Simulation summary

| crystal | case | functional | remark | result |
|---|---|---|---|---|
| CH$_2$C(C)CHC* → CH$_2$CCHC* + C* on O-precovered Ru(0001) (9.8 O/nm²) | 1.02 nm² of surface per periodic cell | rev-vdW-DF2 | not checked against measurements; the layer rearranges into a higher form than its reference, and a lower one may exist | reaction energy with each species adsorbed separately 1.04 eV |
| methylated amorphous SiO$_2$ with 2.8 Si-CH$_3$/nm² and 1.4 OH/nm² (model of SiOCH) | reaction Ru(tmm)(CO)3 → Ru(tmm)(CO)2* + CO (Ru(tmm)(CO)3 = tricarbonyl(trimethylenemethane)ruthenium) at a full inhibitor layer of butyl(dimethylamino)dimethylsilane (bound by SiMe2(nBu)(NMe2) + H* → SiC6H15* + C2H7N; 0.7 per nm²), cell footprint 1.45 nm² | ωB97M-V//r2SCAN+rVV10 | not checked against measurements; one patch of a glass that a learned potential made; the slab may have a lower form | reaction energy to the adsorbed products, relative to the separated reactants 0.98 eV; E(separated products) − E(separated reactants) 1.22 eV |
| CH$_3$N(CH$_3$)CH$_2$C(CH$_3$)(O)O* + O* → CH$_3$N(CH$_2$)CH$_2$C(CH$_3$)(O)O* + OH* on Cu(111) | - | RPBE//rev-vdW-DF2 | not checked against measurements | reaction energy with each species adsorbed separately 0.10 eV |
| CH$_3$CN* + O* → CH$_2$CN* + OH* on Mo(110) | - | optB88-vdW//rev-vdW-DF2 | not checked against measurements | reaction energy with each species adsorbed separately 1.38 eV |
| bare W(110) slab | reaction Mo(cht)(CO)3 → C10H7MoO3* + H* (by C-H scission; Mo(cht)(CO)3 = tricarbonyl(cycloheptatriene)molybdenum) at a full inhibitor layer of 3-hexyne (bound by hexyne → C6H9* + ½ H2; 3.4 per nm²), cell footprint 1.48 nm² | r2SCAN+rVV10 | not checked against measurements | reaction energy to the adsorbed products, relative to the separated reactants 1.94 eV |
| Cl-passivated Si(100)-2×1 with each dimer atom bonded to one Cl | reaction GeCl4 → GeCl3* + Cl* (opening one of the surface's Si-Si bonds), cell footprint 1.18 nm² | r2SCAN+rVV10 | not checked against measurements | reaction energy to the adsorbed products, relative to the separated reactants 1.25 eV |
| reaction Al(EtCp)(CH3)2* → Al(CH3)2* + (EtCp)* on Al/Ir-terminated IrAl(110) | - | RPBE//rev-vdW-DF2 | this method puts whole depositions too far uphill | reaction energy with each species adsorbed separately -0.16 eV |
| reaction Al(C2H5)2(hfac)* → Al(C2H5)(hfac)* + C2H5* on Al-terminated θ-CuAl2(001) | hfac: hexafluoroacetylacetonate | r2SCAN+rVV10//rev-vdW-DF2 | this method puts whole depositions too far uphill | reaction energy with each species adsorbed separately -0.37 eV |
| amorphous HfO2 with 6.7 OH per nm² | reaction O-H* + Ru(EtCp)2 → O-Ru(EtCp)* + EtCpH (Ru(EtCp)2 = bis(ethylcyclopentadienyl)ruthenium) at a full inhibitor layer of 3-hexyne (bound by hexyne + H* → C6H11*; 2.5 per nm²), 1.19 nm² cell | HSE06-D3(BJ)//r2SCAN+rVV10 | not checked against measurements; one patch of a glass that a learned potential made | E(separated products) − E(separated reactants) 1.84 eV |
| a-SiOₓ (x = 1.5, Si$_{44}$O$_{66}$ model) | reaction Si-Si + H2O → Si-OH + H-Si of one molecule with one Si-Si bond, one typical bond, r = 2.31 Å, attacked Si with CN_O = 1 and CN_Si = 3, leaving Si with CN_O = 3 and CN_Si = 1, leaving-atom angles to the bond 105°/111°/116° | PBE0-D3(BJ) on r2SCAN+rVV10 geometries | the same calculation in r2SCAN+rVV10 missed its lab check on reaction energies; the glass is a bond-switching model | reaction energy ΔE referenced to the isolated molecule and the bare glass, negative if favorable -0.20 eV |
| amorphous Si$_3$N$_4$ with 4.3×10¹⁴ cm⁻² NH$_2$ and 4.3×10¹⁴ cm⁻² NH | reaction [C2H2N3]* + Ru(tmm)(CO)3 → [C2H2N3]Ru(tmm)(CO)2* + CO (Ru(tmm)(CO)3 = tricarbonyl(trimethylenemethane)ruthenium) at a full inhibitor layer of 1,2,4-triazole (bound by triazole + NH2* → C2H2N3* + NH3; 3.4 per nm²), less one molecule per cell,, cell footprint 1.16 nm² | r2SCAN+rVV10 | not checked against measurements; its edge-sharing tetrahedra may be unusually reactive; one patch of a glass that a learned potential made; the separated products may be too high; the slab has a lower form | E(separated products) − E(separated reactants) 0.42 eV |
| elementary step CH$_3$C(C)OH* + * → CH$_2$C(C)OH* + H* on Rh(211) | - | RPBE//rev-vdW-DF2 | not checked against measurements | reaction energy with each species adsorbed separately -0.13 eV |
| MoO$_2$Br$_2$_ads → MoOBr$_2$_ads + O_ads on silicon-terminated Mo$_3$Si(110) | - | r2SCAN+rVV10//rev-vdW-DF2 | this method puts whole depositions too far uphill | reaction energy with each species adsorbed separately 0.15 eV |
| TiNI$_3$* → TiNI$_2$* + I* on N/Ti-terminated TiN(100) | - | r2SCAN+rVV10//rev-vdW-DF2 | this method puts whole depositions too far uphill | reaction energy with each species adsorbed separately 0.06 eV |
| the reaction SiH3F* → SiH2F* + H* on Co/Si-terminated CoSi(100) | - | RPBE//rev-vdW-DF2 | not checked against measurements | reaction energy with each species adsorbed separately -0.25 eV |
| reaction Pt(cyclo[CH2CH2CHCHCH2CHCHCH])(CH3)2* → Pt(CH3)2* + cyclo[CH2CH2CHCHCH2CHCHCH]* on Si-terminated PtSi(011) (axes b < a < c) | - | optB88-vdW//rev-vdW-DF2 | this method puts whole depositions too far uphill; a pose with a barely broken bond is lower; the surface itself rearranges | reaction energy with each species adsorbed separately -0.80 eV |
| clean Ge(001)-(2×1) surface | reaction PH3(g) → PH2* + H* (dissociative adsorption; PH2 goes to the Ga atom and H to the Ge atom) at the two atoms of one dimer (bare Ge and bare Ga), cell cross-section 2.56 nm² parallel to the surface | r2SCAN+rVV10 | not checked against measurements | overall reaction energy, from the separated reactants to the product -1.09 eV |
| I elimination from adsorbed cyclo[C(CH$_2$CH$_3$)(SiI$_2$)CHCHCHCH] to adsorbed cyclo[C(CH$_2$CH$_3$)(SiI)CHCHCHCH] plus adsorbed I on the Si-terminated CoSi$_2$(111) surface | - | optB88-vdW//rev-vdW-DF2 | not checked against measurements | reaction energy with each species adsorbed separately -0.56 eV |
| dissociation of adsorbed SiClI$_2$ into SiI$_2$* and Cl* on Si-terminated C54 TiSi$_2$(111) | - | optB88-vdW//rev-vdW-DF2 | not checked against measurements | reaction energy with each species adsorbed separately 0.09 eV |
| reaction MoHCp2* → MoH(Cp)* + (Cp)* on Si-terminated hexagonal MoSi2(10-11) | - | RPBE//rev-vdW-DF2 | this method puts whole depositions too far uphill; the surface itself rearranges | reaction energy with each species adsorbed separately -1.30 eV |
| N–O bond cleavage in adsorbed NO on Ir(211), leaving N* and O* | - | RPBE//rev-vdW-DF2 | not checked against measurements | reaction energy with each species adsorbed separately -1.03 eV |
| Pt(111) with 3.7 Br/nm² on the terrace | etch step *PtBr + *Br → PtBr2(g) (the Pt is an adatom, and takes Br from the terrace), simulation cell with a 1.07 nm² cross-section parallel to the surface | rev-vdW-DF2//r2SCAN+rVV10 | not checked against measurements; its electronic state is in doubt; other bonds change too; the open-shell product is less sure | energy change of reaction through to fully separated products 2.92 eV; E$_{des}$ of the gaseous product 3.37 eV; energy cost of releasing the gaseous product from its lowest adsorbed form found 3.43 eV |
| Cu$_2$O(100) with 5.6 bridging OH per 100 Å² (model for the native oxide on copper) | reaction RuCpEt(CO)2 → Ru(C5H5)(CO)2* + Et* (RuCpEt(CO)2 = dicarbonyl(cyclopentadienyl)(ethyl)ruthenium), cell footprint 1.43 nm² | rev-vdW-DF2//r2SCAN+rVV10 | not checked against measurements; the path runs on past a lower product | reaction energy to the adsorbed products, relative to the separated reactants 0.63 eV |
| breakup of surface-bound Ta(CH$_3$)$_2$NCl$_2$ into surface-bound Ta(CH$_3$)$_2$Cl$_2$ and N fragments on (10$\bar{1}$1)-oriented, N-terminated epsilon-phase TaN | - | rev-vdW-DF2 | this method puts whole depositions too far uphill | reaction energy with each species adsorbed separately 0.37 eV |